[DFT-r2SCAN] Zr4MoRuC2N2 (Pmma): enthalpy of formation = -1.21 eV per atom
[r2SCAN+rVV10] Cs18Br19 (P2/m): enthalpy of formation = -1.98 eV per atom
[DFT-r2SCAN] TmNb3MoS8 (Cmcm): enthalpy of formation = -1.48 eV per atom
[r2SCAN+rVV10] Rb4Hf5O12 (P-3): enthalpy of formation = -3.22 eV per atom
[DFT-PBEsol] Nb5Hf11N16 (I4mm): enthalpy of formation = -1.67 eV per atom
[r2SCAN+rVV10] Ba4Sr12LaAsS16 (I4/mmm), no spin: enthalpy of formation = -2.41 eV per atom
[DFT-HSE06] Rh2MgGe2 (P-3m1): enthalpy of formation = -0.60 eV per atom
[DFT-r2SCAN] ZnSmAsO (R-3m): enthalpy of formation = -2.02 eV per atom
[DFT-r2SCAN] Ga2Bi5O12 (C2/m): enthalpy of formation = -1.36 eV per atom
[DFT-r2SCAN] V4O9 (C2/m): enthalpy of formation = -2.55 eV per atom
[r2SCAN+rVV10] CuBF6 (P21/c): enthalpy of formation = -2.33 eV per atom
[r2SCAN+rVV10] K7LiSi8 (Pa-3): enthalpy of formation = -0.17 eV per atom